Calculated properties

InGaZnO4 (amorphous), Zn atom (bonded to 5 O; 3.54 Å from the defect) at an O vacancy holding one H (charge +1; as H on metal; the missing O was bonded to 1 In, 2 Ga and 1 Zn; nearest metals Ga at 1.9 Å, Zn at 2.1 Å, In at 2.3 Å, Ga at 2.5 Å and Ga at 2.9 Å) by HSE06 on r²SCAN geometries (remark: such values missed their lab check; a learned potential made the glass) => ⁶⁷Zn NQCC (C_Q) -17.4 MHz